{"formula": "monoclinic CaP2O6", "sg": "C2/m, No. 12", "xc": "DFT-r2SCAN", "mean electron effective mass [electron masses]": 0.50}
{"formula": "tetragonal Li2KSbS4", "sg": "I-42m, No. 121", "xc": "DFT-r2SCAN", "mean electron effective mass [electron masses]": 0.71}
{"formula": "tetragonal CdRb2GeS4", "sg": "I-4, No. 82", "xc": "AM05", "mean electron effective mass [electron masses]": 0.39}
{"formula": "monoclinic Nb2BaO6", "sg": "C2/m, No. 12", "xc": "SOGGA", "mean electron effective mass [electron masses]": 1.01}
{"formula": "rhombohedral Li2NaAs", "sg": "R3m, No. 160", "xc": "DFT-PBEsol", "mean electron effective mass [electron masses]": 0.10}
{"formula": "cubic AlIn2LiCl6", "sg": "Fm-3m, No. 225", "xc": "LDA (VWN)", "mean electron effective mass [electron masses]": 0.40}
{"formula": "B3N2P", "sg": "I-4m2", "xc": "GAM", "mean electron effective mass [electron masses]": 0.48}
{"formula": "orthorhombic Sr3BaTe4", "sg": "Cmmm, No. 65", "xc": "DFT-r2SCAN", "remark": "doubtful", "mean electron effective mass [electron masses]": 0.37}
{"formula": "Li2Ca2AsP", "sg": "P-4m2", "xc": "DFT-r2SCAN", "remark": "doubtful", "mean electron effective mass [electron masses]": 0.62}
{"formula": "tetragonal GaBa2O3Cl", "sg": "P4/nmm, No. 129", "xc": "r2SCAN+D3(BJ)", "mean electron effective mass [electron masses]": 0.39}
{"formula": "monoclinic TaLaSr2O6", "sg": "C2/m, No. 12", "xc": "DFT-HSE06", "mean electron effective mass [electron masses]": 0.71}
{"formula": "LuScCu2O2S2", "sg": "P4mm", "xc": "DFT-PBEsol", "mean electron effective mass [electron masses]": 0.31}
{"formula": "orthorhombic Ga3BP3As", "sg": "Amm2, No. 38", "xc": "rev-vdW-DF2", "mean electron effective mass [electron masses]": 0.25}
{"formula": "ZrPb2S5Se", "sg": "P3m1", "xc": "r2SCAN+D3(BJ)", "remark": "doubtful: the gap is so narrow that the bands may be inverted", "mean electron effective mass [electron masses]": 0.49}
{"formula": "tetragonal MgRbAs", "sg": "P4/nmm, No. 129", "xc": "DFT-r2SCAN", "mean electron effective mass [electron masses]": 0.16}
{"formula": "Ga2Al2N3P", "sg": "Cmm2", "xc": "MS-PBEl", "remark": "doubtful: the gap is so narrow that the bands may be inverted", "mean electron effective mass [electron masses]": 0.25}
{"formula": "BaSrCa2Ge2", "sg": "Pmn21", "xc": "DFT-r2SCAN", "mean electron effective mass [electron masses]": 0.28}
{"formula": "cubic GaPtHfLi", "sg": "F-43m, No. 216", "xc": "DFT-HSE06", "mean electron effective mass [electron masses]": 1.42}
{"formula": "Cu2MgSiS3Te", "sg": "Cm", "xc": "DFT-PBEsol", "mean electron effective mass [electron masses]": 0.25}
{"formula": "orthorhombic InNa4I5", "sg": "Immm, No. 71", "xc": "DFT-PBEsol", "remark": "doubtful", "mean electron effective mass [electron masses]": 0.33}
{"formula": "half-Heusler SnIrTa", "xc": "WC", "mean electron effective mass [electron masses]": 0.28}
{"formula": "orthorhombic GaLiSeS", "sg": "I212121, No. 24", "xc": "TASK", "mean electron effective mass [electron masses]": 0.52}
{"formula": "monoclinic Ca4SeS5", "sg": "Cm, No. 8", "xc": "DFT-r2SCAN", "remark": "doubtful", "mean electron effective mass [electron masses]": 0.38}
{"formula": "cubic CoKCs2H6", "sg": "Fm-3m, No. 225", "xc": "DFT-PBEsol", "mean electron effective mass [electron masses]": 1.08}